Simulation summary

We ran derived from AMSET without the carriers' screening of phonons (r2SCAN's bands fitted to HSE06's, with spin-orbit coupling), and from the phonons' Boltzmann equation (r2SCAN+rVV10) on TaCuS3 (space group Pnma) and found that its figure of merit zT at 900 K and optimal hole doping, with κl scaled from its 300 K value is 0.475.

We ran derived from AMSET without the carriers' screening of phonons (r2SCAN's bands fitted to HSE06's, with spin-orbit coupling), and from the phonons' Boltzmann equation (r2SCAN+rVV10) on LaGeSe3 (space group P2_1/c) and found that its figure of merit zT at 900 K and optimal hole doping, with κl scaled from its 300 K value is 0.423.